First-principles data

Calculations on layered hexagonal AlN co-doped with 33.3 cat% Mg and 16.7 cat% V, held flat (stress-free, one quasi-random Al24Mg16V8N48 cell) with r²SCAN+rVV10 yield a mean Bader charge of Al of 2.52 e, a mean Bader charge of V of 2.01 e, a mean Bader charge of Mg of 1.71 e and a mean Bader charge of N of -2.16 e.
With PBE0-D3(BJ)//ωB97X-D3(BJ), we obtain for gaseous GaHI2 (name: hydridodiiodogallium) a vertical ionization energy of 9.30 eV.
With HSE06 on r²SCAN geometries, we obtain for an In atom (bonded to 6 O; 3.81 Å from the defect) at an O vacancy holding one H (charge +1; as H on metal; the missing O was bonded to 4 In; nearest metals In at 2.2 Å, In at 2.3 Å, In at 2.5 Å, In at 2.5 Å and Ga at 3.5 Å) in amorphous InGaZnO4 of low density (5.53 g/cm³) (remark: such values missed their lab check, which had only other elements; a learned potential made the glass) a quadrupole coupling C_Q of ¹¹⁵In of 149 MHz.
Calculations on Ca migration by the interstitial mechanism in α-quartz SiO2 [P3221] (path: the lowest for long-range travel along one line, charge +2) with PBEsol (remark: not checked against measurements) yield a migration barrier of 0.18 eV, a migration volume (positive if pressure raises the barrier) of 1.7 Å³, a slope of the migration barrier with tensile biaxial strain in the (001) plane of -18 meV/%, a slope of the migration barrier with tensile strain under uniaxial stress along [100] (minimum over orientations) of -47 meV/% and a slope of the migration barrier with tensile strain under uniaxial stress along [100] (maximum over orientations) of 12 meV/%.
Calculations on the reaction Si-N + HF → Si-F + H-N of one molecule with one Si-N bond in amorphous SiBCN with 8% H (modelled as Si28B24N54C8H10) (lowest found in a search over such bonds) with r²SCAN on r²SCAN+rVV10 geometries (remark: the same calculation in r2SCAN+rVV10 missed its lab check on reaction energies; the glass is a bond-switching model; this glass's gap and easiest reactions may be those of defects) yield a reaction energy (from the free gas and the empty glass, negative if favourable) of -2.90 eV.
With r²SCAN, we obtain for C on O's site next to N on O's site in bixbyite In2O3 [Ia-3] (charge +3, C1 symmetry, local vibrational mode: the 4th highest of 7) (remark: its lab check passed, but had no case like this) an isotope shift of the harmonic wavenumber (¹⁵N in place of ¹⁴N at the defect's N) of -2.7 cm-1 and an isotope shift of the harmonic wavenumber (¹³C in place of ¹²C at the defect's C) of -21.9 cm-1.
Calculations on a cluster of 3 Ni atoms on a MoSe2 monolayer (lowest form found, unreacted with the surface) with r²SCAN+rVV10 (remark: this method missed its lab check; rests on an intact structure that is metastable against reacting with the surface) yield a binding energy per atom against isolated adatoms (positive if bound) of 0.04 eV, an energy to detach one atom as an isolated adatom of 0.24 eV, an energy per atom relative to the bulk metal of 1.97 eV and a binding energy per atom against free atoms (positive if bound) of 2.88 eV.
Calculations on the reaction Ti(NMe2)4 → Ti(NMe2)3* + NMe2* (Ti(NMe2)4 = tetrakis(dimethylamido)titanium) at a full inhibitor layer of (dimethylamino)trimethylsilane (bound by SiMe3(NMe2) → SiC5H14N* + ½ H2; 1.9 per nm²) on bare Ru(0001) (1.57 nm² cell, gas at 10 Pa) with transition-state theory on optB88-vdW//r²SCAN+rVV10 (remark: not checked against measurements; from a constrained structure, not a true saddle; the inhibitors move aside, over an unknown barrier; the product can fall back, so it assumes a further step that takes 1 s; the top may be a constrained point on the way into the layer; with estimated vibrations) yield a log10 of the net rate per site in s⁻¹, ignoring competing reactions (150 °C) of -18.2, a log10 of the net rate per site in s⁻¹, ignoring competing reactions (250 °C) of -18.6 and a log10 of the net rate per site in s⁻¹, ignoring competing reactions (350 °C) of -18.9.
Calculations on aluminum incorporated on the silicon sublattice in β-trisilicon tetranitride [#176] (net spin 1 μB at charge 0 and 0 μB at charge -1) with DD-r²SCAN (remark: such values missed their lab check) yield an effective phonon energy (charge 0, along the 0/-1 configuration coordinate) of 63 meV, a relaxation energy (charge -1, from the geometry of charge 0) of 1.01 eV, a Huang Rhys factor (charge -1, from the geometry of charge 0) of 12, an effective phonon energy (charge -1, along the 0/-1 configuration coordinate) of 73 meV and an emission width at 0 K (electron capture at charge 0) of 0.69 eV.
Calculations on Gd-doped polar orthorhombic Hf0.25Zr0.75O2 (Pca2₁) with Gd on 12.5% of cation sites and charge-compensating vacancies on 3.12% of O sites (stress-free, one quasi-random Zr21Hf7Gd4O62 cell) with r²SCAN+rVV10 (remark: the polar phase is strongly distorted; a more distorted form of the stress-free polar phase is lower; linear only in small fields) yield a mean static permittivity (at fixed strain) of 29.3, a static permittivity along the long axis a (at fixed strain) of 22.6, a static permittivity along b (at fixed strain) of 31.3 and a static permittivity along the polar axis c (at fixed strain) of 34.0.
With LDA, we obtain for ZrO2 in the monoclinic P21/c structure with 1.56% O-site vacancies, uncompensated (stress-free, Zr32O63 cell) (remark: not checked against measurements) a mean static permittivity (at fixed strain) of 19.6, a mean optical permittivity of 5.54, a lowest principal static permittivity (at fixed strain) of 15.8, a middle principal static permittivity (at fixed strain) of 20.5 and a highest principal static permittivity (at fixed strain) of 22.5.
With PBE0-D3(BJ)//ωB97X-D3(BJ), we obtain for the gas-phase dissociative ionization e⁻ + SnMe2(NH2)2 → SnMe(NH2)2⁺ + CH3 + 2 e⁻ (remark: not checked against measurements) a thermochemical threshold energy at 0 K of 9.03 eV.
With ωB97M(2)//PBE0-D3(BJ), we obtain for the gas-phase reaction [BeEt2]2 → 2 BeEt2 (remark: not checked against measurements) a dissociation enthalpy at 298 K of 93.4 kJ/mol.
With r²SCAN+rVV10, we obtain for a substrate-free ZrO2 film with a thickness of 6 cation layers, cut parallel to the (001) plane of the polar Pca21 crystal (polar axis c, with 1 × (O replaced by N on the positive face and O replaced by F on the negative face) per 27 Å² cell) (remark: not checked against measurements; the k-mesh can miss a band edge) an ionisation energy (polarization's positive face) of 7.46 eV, an ionisation energy (polarization's negative face) of 6.95 eV, an electron affinity (polarization's positive face) of 4.09 eV, an electron affinity (polarization's negative face) of 3.58 eV and a calculated band gap (counting any surface states) of 3.37 eV.
With PBE0-D3(BJ)//ωB97X-D3(BJ), we obtain for the reaction RuH2(PF3)3(g) + e⁻ → RuH2(PF3)2(g) + PF3⁻(g) (remark: not checked against measurements) a thermochemical threshold energy at 0 K of 2.10 eV.
With HSE06, we obtain for an oxygen vacancy in zircon-type hafnium orthosilicate (in its lowest form at each charge) (remark: the spin is unsure; not checked against measurements) a transition level above valence band (0/-2) of 6.35 eV, a pressure coefficient of the transition level's height above the valence band (0/-2) of 15 meV/GPa and a pressure coefficient of the transition level's depth below the conduction band (0/-2) of 10 meV/GPa.
Calculations on the (001) surface of non-polar orthorhombic (Pbcn) Hf0.5Zr0.5O2 (bare, lowest termination found) with r²SCAN+rVV10 (remark: not checked against measurements) yield a surface energy of 1.94 J/m².
Calculations on the fluorine-vacancy pair (F_{O}–V_{N}) in Si2N2O (disilicon dinitride oxide) [#36] (charge -1, spin 1/2, about C1 symmetry) with PBEsol on HSE06 geometries yield a net spin on all the F atoms of 0.02 electrons, a net spin on all the N atoms of 0.21 electrons, a net spin on all the O atoms of 0.04 electrons and a net spin on all the Si atoms of 0.73 electrons.
With PBE0-D3(BJ)//ωB97X-D3(BJ), we obtain for the gas-phase dissociative electron attachment e⁻ + VCl3(SMe) → VCl2(SMe) + Cl⁻ (remark: not checked against measurements) a thermochemical threshold energy at 0 K of -0.22 eV.
Calculations on gaseous ClF3⁻ (doublet, anion of: chlorine trifluoride) with ωB97X-D3(BJ) yield a zero-point energy of 0.130 eV.
Calculations on a rutile (110) TiO2/ZrO2 SL (3 and 1 cation planes in turn, stress-free, space group Pm, the ideal rutile cell's axes a ≤ b) with PBEsol on r²SCAN+rVV10 geometries (remark: not checked against measurements; the rutile cell can't hold a distortion that may lower it; functionals give different space groups) yield a mean Born effective charge of O along a of -2.80 e, a mean Born effective charge of O along b of -2.80 e and a mean Born effective charge of O along c of -3.46 e.
With rev-vdW-DF2, we obtain for an adlayer of CH3 on Si-terminated Mo5Si3(110) (1.01 nm² cell) (remark: not checked against measurements; the surface itself rearranges; at best metastable in rev-vdW-DF2; a forced packing, past saturation) a mean adsorption energy per adsorbate (negative if bound) (13.9 per nm²) of -1.17 eV.
With ωB97X-D3(BJ), we obtain for gaseous AsPhCl2⁻ (doublet, anion of: dichloro(phenyl)arsine) a zero-point energy of 2.522 eV.
Calculations on the gas-phase reaction AsBr3 + H2O → AsBr2(OH) + HBr with transition-state theory on CCSD(T)//PBE0-D3(BJ) (remark: not checked against measurements; the barrier from the reactants' complex may be much higher) yield a log10 of the rate per molecule in s⁻¹ under 100 Pa of the co-reactant (200 °C) of -5.0, a log10 of the rate per molecule in s⁻¹ under 100 Pa of the co-reactant (300 °C) of -3.6 and a log10 of the rate per molecule in s⁻¹ under 100 Pa of the co-reactant (400 °C) of -2.6.